Computed values

Q: What does r2SCAN+U and HSE06 give for orthorhombic holmium chromite?
A: The static dielectric constant is 15.5.

Task: estimate the DFT (r2SCAN) result for AgPO3 in P21/c.
Answer: static dielectric constant 9.2